DFT results

DFT-LDA gives HgInBr (F-43m) a hole effective mass (harmonic mean over directions) of 0.226 mₑ.

HSE06 hybrid DFT predicts that Zn3InGaS6 (R3m) has a hole effective mass (harmonic mean over directions) of 0.478 mₑ.

TASK gives Na2PbZnF6 (Fm-3m) a hole effective mass (harmonic mean over directions) of 0.846 mₑ.

r2SCAN meta-GGA gives SrV2O6 (C2/m) (remark: doubtful) a hole effective mass (harmonic mean over directions) of 6.259 mₑ.

r2SCAN+SOC predicts that Cu2ZnI2Cl2 (Cmm2) has a hole effective mass (harmonic mean over directions) of 0.925 mₑ and a mixing energy relative to Cu2ZnI4 and Cu2ZnCl4 in the P-42m structure of 15.74 meV per atom.

DFT (PBEsol) predicts that K6F4BrCl (C2/m) (remark: doubtful) has a hole effective mass (harmonic mean over directions) of 1.598 mₑ.

vdW-DF gives Na2SnGeCl6 (R3) a hole effective mass (harmonic mean over directions) of 0.919 mₑ and a mixing energy relative to NaGeCl3 and NaSnCl3 in the R3c structure of 4.365 meV per atom.

r2SCAN meta-GGA predicts that Cd4BeS5 (I-4m2) has a hole effective mass (harmonic mean over directions) of 0.405 mₑ.

LDA+SOC predicts that Na2BaS2 (I4/mmm) has a hole effective mass (harmonic mean over directions) of 0.638 mₑ.

r2SCAN meta-GGA gives SrNbSbO6 (P312) (remark: doubtful: two programs disagree under PBEsol) a hole effective mass (harmonic mean over directions) of 6.860 mₑ.

DFT-LDA gives CsK3H4 (I4/mmm) a hole effective mass (harmonic mean over directions) of 0.846 mₑ, a VRH shear modulus G of 9.38 GPa, an aggregate Young's modulus Y (VRH) of 23.99 GPa, a C11 of 36.77 GPa and a C12 of 6.32 GPa.

DFT (PBEsol) predicts that KNbS2 (P-6m2) has a hole effective mass (harmonic mean over directions) of 0.494 mₑ, a VRH shear modulus G of 49.31 GPa, an aggregate Young's modulus Y (VRH) of 122.1 GPa, a C11 of 147.5 GPa and a C12 of 50.99 GPa.

DFT-LDA predicts that GaAl2P2Sb (Imm2) has a hole effective mass (harmonic mean over directions) of 0.237 mₑ, a VRH shear modulus G of 41.11 GPa, an aggregate Young's modulus Y (VRH) of 104.7 GPa, a Poisson's ratio νH in the Hill approximation of 0.274 and an empirical Vickers hardness estimate of 6.208 GPa.

r2SCAN+D3(BJ)-ATM predicts that YScAl2N4 (P4mm) has a hole effective mass (harmonic mean over directions) of 0.385 mₑ.

DFT-LDA predicts that LiYAuGa (F-43m) has a hole effective mass (harmonic mean over directions) of 0.300 mₑ.

DFT-LDA gives Be4ZnCdSe6 (P1) a hole effective mass (harmonic mean over directions) of 0.337 mₑ.